Simulation summary

- NiTa/a-HfO2 stack: r²SCAN with HSE06 band edges (remark: a learned potential made the glass; doubtful) Schottky barrier height for holes 4.001 eV
- monolayer arsenene/Al(111) interface: r²SCAN+rVV10 with HSE06 band edges (remark: this method failed a lab check: a barrier's change between two contacts, against spectra) Schottky barrier height for electrons 0.616 eV, Schottky barrier height for holes 1.489 eV
- crystalline Ru3Be on amorphous HfSiO4: r2SCAN (remark: a learned potential made the glass; this method failed its lab check) eWF 4.733 eV
- Pt5Se4(001)/Pd3B(001): r²SCAN+rVV10 work of separation W_sep 1.75 J m⁻², d_min (film–substrate) 2.15 Å, CPD 0.41 eV
- monolayer GeSe on ZrN(100): r²SCAN+rVV10 unrelaxed interfacial cleavage energy 1.161 J m⁻², vertical separation dz at the interface 3.021 Å, work function Φ of the contact 2.199 eV, change in vacuum level upon adsorption of the 2D material 1.470 eV
- HfSi2 deposited on α-Ga2O3(0001): r²SCAN with HSE06 band edges (remark: this method failed its lab check) Schottky barrier height for electrons -0.10 eV, Schottky barrier height for holes 4.72 eV
- crystalline VAlN2 on amorphous ZrO2 with 2 O/nm² between them: r2SCAN (remark: a learned potential made the glass) vacuum work function of the electrode cleaved from the insulator 4.946 eV, work of separation with slabs frozen at the interface geometry 4.366 J m⁻²
- Rb2Se(111)/Ba3SiO5(110): r²SCAN+rVV10 work of separation W_sep 0.75 J m⁻², d_min (film–substrate) 2.53 Å, interface dipole (ID) -0.54 eV
- BaSiO3(001) with a MgAl2C2(0001) overlayer: r²SCAN+rVV10 with HSE06 band edges ΔEv (MgAl2C2 relative to BaSiO3) 4.26 eV, ΔEc (MgAl2C2 relative to BaSiO3) 0.32 eV
- Ru3Ti/a-ZrO2 stack: r2SCAN (remark: a learned potential made the glass; this method failed a lab check: effective work function on HfO₂) eWF 4.277 eV
- RuAl(110) on Mo-ended MoC(0001) (tungsten carbide structure): r²SCAN+rVV10 work of separation W_sep 4.79 J m⁻², W_adh (upper limit 2 × metal surface energy) 4.79 J m⁻², equilibrium contact angle 40 degrees, film–substrate separation 2.31 Å
- IrO2(100)/hexagonal MoTe2(0001): r²SCAN+rVV10 (remark: this method failed a lab check: work of separation) work of separation W_sep 0.60 J m⁻²